Calculated properties

tetragonal MnFeNi$_2$ [P4mm, no. 99], (1 1 0)-oriented surface, 5.2 Å film by PBE -> density of states within about 0.2 eV of the Fermi level 1.118 states/eV per atom, spin polarisation near the Fermi level -55.17 %
monoclinic ordered SnS$_{0.5}$Te$_{0.25}$Se$_{1.25}$ [Pm, no. 6] by PET-OMAD-S (machine-learned potential) (remark: doubtful: it includes the strain energy of another functional's geometry) -> energy of mixing from Sn2SSe3 and Sn2STe3 in the P2/m structure 8.822 meV/atom
tetragonal ordered HgS$_{0.5}$Se$_{0.5}$ [P$\bar{4}$m2, no. 115], V$_{\mathrm{Se}}$[0], 32-atom cell, from the pure elements by LDA (remark: doubtful: it includes the strain energy of another functional's geometry) -> defect formation energy 2.02 eV
orthorhombic ordered W$_{0.5}$Mo$_{0.5}$ [Imma, no. 74], (0 1 0)-oriented surface, 4.4 Å film by PBEsol -> mean distance to the nearest neighbour 2.564 Å, distance between the film's outermost nuclei 2.061 Å, shortest distance between two atoms 2.564 Å
L12 AuPd3 [Pm-3m] by PET-OMat-S (machine-learned potential) -> energy of formation -0.07 eV per atom
SnC7 [P-43m], Sb substituting for Sn, 1 in 4 by PW91 (remark: doubtful: it includes the strain energy of another functional's geometry) -> substitution energy 1.27 eV
Ba2SrHfTi2O9 [Cmmm] by PBE -> density 6.412 g/cm³, mean distance to the nearest neighbour 2.165 Å, lattice constant a 5.749 Å, lattice constant b 17.21 Å, lattice constant c 4.086 Å, mean distance from Ti to its 6 nearest neighbours 2.013 Å
tetragonal CuZnAl$_4$ [I422, no. 97], Li$_{\mathrm{Cu}}$, 1 in 4 by PBEsol -> density of states within about 0.4 eV of the Fermi level 0.279 states/eV per atom